First-principles data

[HSE06 hybrid DFT] NiBaSi2 (space group R3m, rhombohedral): energy of formation = -0.48 eV/atom
[DFT-LDA] ordered In0.5Al0.5BN2 (space group Pm, monoclinic): energy of formation = -0.86 eV/atom
[HSE06 hybrid DFT] CaPbF4 (space group I41/amd, tetragonal): energy of formation = -3.22 eV/atom
[r2SCAN meta-GGA] Ba2V2Se2OF2 (space group I4/mmm) (remark: not the ground state): energy of formation = -2.60 eV/atom
[MACE-MPA-0 (machine-learned potential)] Zn2AgAu2Ca (space group P-3m1, trigonal): energy of formation = -0.42 eV/atom
[r2SCAN meta-GGA] NaCsPH (space group P3m1, trigonal): energy of formation = -0.44 eV/atom
[BLYP] PbCs2ClI5 (space group I4mm, tetragonal) (remark: doubtful: it includes the strain energy of another functional's geometry): energy of formation = -0.96 eV/atom
[r2SCAN meta-GGA] Al6Cu2NbTi3 (space group R3m, rhombohedral): energy of formation = -0.44 eV/atom
[AM05] ZnCaGe2 (space group R-3m, rhombohedral): energy of formation = -0.22 eV/atom
[DFT (PBEsol)] AuBS2 (space group I-42d, tetragonal): energy of formation = -0.14 eV/atom
[mBEEF] PbHfO3 (space group R-3) (remark: doubtful: it relaxed to a cell whose proportions differ from the given one's by over 8%): energy of formation = -2.77 eV/atom
[HSE06 hybrid DFT] AlKGeO4 (space group I-4, tetragonal): energy of formation = -2.38 eV/atom
[DFT (PBEsol)] GaPdSc (space group Cmcm, orthorhombic): energy of formation = -0.83 eV/atom
[HSE06 hybrid DFT] AgAu2 (space group I4/mmm, tetragonal) (remark: doubtful: it includes the strain energy of another functional's geometry): energy of formation = 0.00 eV/atom
[rVV10] Sn2SiSe6 (space group R-3): energy of formation = -0.26 eV/atom
[PET-OMat-S (machine-learned potential)] ZrPtRuZn (space group F-43m): energy of formation = -0.63 eV/atom
[DFT-LDA] TiZnF6 (space group C2/m, monoclinic): energy of formation = -3.21 eV/atom
[r2SCAN meta-GGA] CuSrH3 (space group Cmc21, orthorhombic): energy of formation = -0.42 eV/atom
[MACE-MPA-0 (machine-learned potential)] GdScCu2O2Te2 (space group P4mm): energy of formation = -1.80 eV/atom
[DFT-LDA] Sc2Ru4BCSi2 (space group Amm2): energy of formation = -0.59 eV/atom
[SevenNet-l3i5 (machine-learned potential)] Cs3H2F (space group Immm): energy of formation = -0.98 eV/atom
[MS0] Pb3Mg2BaS6 (space group C2/m, monoclinic) (remark: doubtful: it includes the strain energy of another functional's geometry): energy of formation = -1.08 eV/atom
[DFT (PBEsol)] Mn3Fe5 (space group R32) (remark: doubtful: the cell isn't fully relaxed): energy of formation = 0.09 eV/atom
[BEEF-vdW] Ag3Ca2 (space group Immm, orthorhombic) (remark: doubtful: it includes the strain energy of another functional's geometry): energy of formation = -0.29 eV/atom
[DFT (PBEsol)] Hf2IrNi3 (space group R-3m): energy of formation = -0.61 eV/atom
[r2SCAN meta-GGA] chalcopyrite ZnGeAs2 (space group I-42d, tetragonal): energy of formation = -0.23 eV/atom; vs measured: formation enthalpy = -73.2 kJ/mol
[MACE-MPA-0 (machine-learned potential)] ordered NiSn0.5Ge1.5 (space group Pn-3m, cubic): energy of formation = -0.13 eV/atom
[optB86b-vdW] BiAg5Ba2Se3S3 (space group Cm, monoclinic) (remark: doubtful: it includes the strain energy of another functional's geometry): energy of formation = -0.78 eV/atom
[PET-OMat-S (machine-learned potential)] GaAuYHg (space group F-43m, cubic): energy of formation = -0.45 eV/atom
[optB86b-vdW] SrPt6B2 (space group P6/mmm): energy of formation = -0.51 eV/atom
[DFT (PBEsol)] CaK2I3Br (space group Cm, monoclinic): energy of formation = -1.78 eV/atom
[r2SCAN meta-GGA] Ba2Se3 (space group I41md, tetragonal): energy of formation = -1.88 eV/atom